Simulation summary

formula	space group	functional	imaginary part of the interband dielectric function at 3 eV	imaginary part of the interband dielectric function at 5 eV
orthorhombic Be3LaP3	Pnma	DFT (r2SCAN)	13	13